Calculated properties

When the P63mc ZnO(10-10)/Pna21 CdP2(010) interface, coincidence cell 4 is calculated with r2SCAN+rVV10 with HSE06 band edges, the valence offset (film less substrate) is -2.46 eV and the conduction offset (film less substrate) is -2.06 eV.
When the Fm-3m KF(100)/P4/nmm CaHI(001) interface is calculated with r2SCAN+rVV10 with HSE06 band edges, the valence offset (film less substrate) is -1.29 eV and the conduction offset (film less substrate) is 3.19 eV.